Computed values

PBE predicts that HfTiRuCu(110) surface in P4mm (6.6-Å-thick slab) (remark: doubtful: it includes the strain energy of another functional's geometry) has a surface formation energy of 1.98 J/m2.